{"compound": "SrMgIr2Ga2 intermetallic", "space_group": "P-3m1", "method": "DFT (r2SCAN)", "imaginary part of the dielectric constant due to interband transitions at 3 eV": 8.6, "imaginary part of the dielectric constant due to interband transitions at 5 eV": 5.6}
{"compound": "Rh6BSb2", "space_group": "C2/m", "method": "DFT (r2SCAN)", "imaginary part of the dielectric constant due to interband transitions at 3 eV": 16, "imaginary part of the dielectric constant due to interband transitions at 5 eV": 9.3}
{"compound": "MgGa12", "space_group": "Im-3", "method": "DFT (r2SCAN)", "imaginary part of the dielectric constant due to interband transitions at 3 eV": 6.1, "imaginary part of the dielectric constant due to interband transitions at 5 eV": 1.6}
{"compound": "Ti2AlB6", "space_group": "P6/mmm", "method": "DFT (r2SCAN)", "imaginary part of the dielectric constant due to interband transitions at 3 eV": 13, "imaginary part of the dielectric constant due to interband transitions at 5 eV": 8.6}